According to HSE06-D3(BJ)//r2SCAN+rVV10, a full inhibitor layer of pyrrole (bound by pyrrole + OH* → C4H4N* + H2O) on amorphous SiO2 with 4.1 OH per 100 Å² of surface (surface cell area 1.45 nm², 2.8 molecules nm⁻²) (remark: r2SCAN+rVV10 missed its lab check on layers' densities and losses; one patch of a glass that a learned potential made; the full layer is unfavourable at 200 °C and 100 Pa; the slab has a lower form; this layer may not form) has a reaction energy per molecule, averaged over the layer of 0.45 eV and an adsorption reaction energy of the weakest-bound molecule in the layer (negative = exothermic) of 0.70 eV.